DFT results

(0001) face of alpha-quartz SiO2 bearing 9.7 fluorine atoms per square nanometer, etch step (*O)2SiF2 + CH3F(g) → (*O)SiF3 + *OCH3 (CH3F breaking the Si-O back bond), 1.44 nm² slab model | HSE06-D3(BJ)//r²SCAN+rVV10 with a CCSD(T) cluster correction (remark: not checked against measurements) | adsorption energy before reaction (negative if bound): -0.18 eV | reaction energy (from the separated reactants to the product): 0.47 eV
NH2/H-terminated Si(100)-(2×1) (one of each per dimer, all NH2 on the same side of the dimer row), reaction N-H* + AlMe2(OiPr) → N-AlMe(OiPr)* + CH4 (first ligand exchange), lateral cell size 1.18 nm² | HSE06-D3(BJ)//r²SCAN+rVV10 with a ωB97M-V cluster correction (remark: not checked against measurements) | adsorption energy before reaction (negative if bound): -1.63 eV | reaction energy (from the separated reactants to the separated products): -1.44 eV | reaction energy (from the separated reactants to the adsorbed products, before desorption): -1.67 eV | desorption energy of the gaseous product: 0.22 eV